formula; space group; case; observed; functional; result
Cd3Po2Se; No. 44; -; -; r2SCAN meta-GGA; calculated bandgap energy 0.00 eV
YbHgSn; No. 186; element: Hg; -; r2SCAN, harmonic; one-dimensional root-mean-square displacement of mercury at 298 K from r2SCAN 0.126 Å
SbI3; C2/m; -; -; r2SCAN+rVV10; E_compound − E_competing phases 26 meV/atom
YInS2; No. 166; -; -; r2SCAN+rVV10; net magnetic moment μ 0.00 μB/atom
Zr2NbMoHg; No. 107; -; -; r2SCAN+rVV10; enthalpy of formation -0.15 eV per atom
La3Pt3Bi4; I-43d; -; -; r2SCAN+rVV10; enthalpy of formation -1.03 eV per atom
Hf2TcIr; No. 225; -; -; phonons alone in r2SCAN, at 300 K; electronic mean free path ℓ at room temperature 55.0 nm
CdSnSiO5; No. 15; -; -; HSE06 hybrid DFT; enthalpy of formation -2.02 eV per atom
TiW3P4; No. 6; -; -; r2SCAN meta-GGA; enthalpy of formation -0.62 eV per atom
LuMgPdPt; No. 216; -; -; r2SCAN meta-GGA; net magnetic moment μ 0.00 μB/atom
Na2CuBN2; P-3m1; -; -; HSE06 hybrid DFT; net magnetic moment μ 0.00 μB/atom
YAgO2; No. 194; -; -; HSE06 hybrid DFT; calculated bandgap energy 2.67 eV
RbAlTe2; No. 140; carriers: electrons; -; a model fitted to full electron-phonon transport (PBEsol, on bands fitted to HSE06's); peak directionally averaged thermoelectric power factor for electrons, predicted by a model fit to full matrix elements 4.4 μW/(cm K²)
cadmium hydroxide chloride; No. 156; -; -; the Bethe-Salpeter equation (on r2SCAN's bands); "lowest singlet exciton binding energy from the Bethe–Salpeter equation 0.425 eV; energy of the lowest singlet exciton relative to the lowest triplet 42.9 meV"
TlHgF; P4mm; -; -; optB86b-vdW; atomic volume 26.1 A^3/atom
NbSeBr; P63mc; -; -; r2SCAN meta-GGA; "largest principal effective mass of holes 1.15 mₑ; VB1–VB2 splitting at the VBM 0.56 eV; minimum CB to CB+1 separation ΔE_min around the CBM 0.45 eV; smallest separation ΔE_min to the next band for near-edge hole states 0.25 eV; avg. in-plane mh* from r2SCAN 1.15 mₑ"
LiSbTe2; No. 166; -; -; r2SCAN, of the electrons alone, at long wavelengths; "linear birefringence 1.027; n 4.150"
InZrS3Cl; No. 11; -; -; r2SCAN+rVV10; calculated bandgap energy 1.56 eV
Au4Zn3Bi2; No. 139; -; -; r2SCAN+rVV10; net magnetic moment μ 0.00 μB/atom
SrAs; No. 189; -; -; r2SCAN+rVV10; "calculated Kane energy EP of the lowest direct interband transition 0.25 eV; calculated absorption onset relative to the band gap 1.27 eV"
cinnabar-type mercury(II) selenide; No. 154; -; HgSe (F-43m): band gap 0.0 eV (zero-gap material); HSE06 hybrid DFT; calculated bandgap energy 1.56 eV
Ba2PtO; I4/mcm; -; -; HSE06 hybrid DFT; "calculated density 7.82 g/cm3; E_compound − E_competing phases 101 meV/atom"
Ca2RuH4; No. 139; temperature: 600, bands: hse06, doping: 21; -; Boltzmann transport at a constant relaxation time (r2SCAN's bands fitted to HSE06's, with spin-orbit coupling); "p-type power factor maximised over carrier concentration at 600 K for a 10 fs scattering time 33.6 μW/(cm K²); p-type PF_max (best axis, 600 K, τ = 10 fs) 42.6 μW/(cm K²); thermoelectric power factor (PF) anisotropy ratio, best/worst axis, with hole doping optimised for the best axis (T = 600 K) 2.6"
Th2PPo; No. 166; -; -; r2SCAN+rVV10; "calculated density 10.02 g/cm3; E_compound − E_competing phases -19 meV/atom; E_coh per atom 6.04 eV per atom; DOS at the Fermi level 0.75 per eV per atom"